Calculated properties

- In₂RuLi in Fm3̄m: r2SCAN+rVV10 magnetic moment 0.00 μB/atom